Calculated properties

r²SCAN with semicore states gives an O atom (bonded to 2 Ga and 1 Zn at 1.91 to 2.04 Å) in InGaZnO4 in a low-density amorphous state at 4.75 g/cm³ (pristine structure from quench run 5) (remark: such values missed their lab check; a learned potential made the glass) a C_Q(¹⁷O) of 3.92 MHz.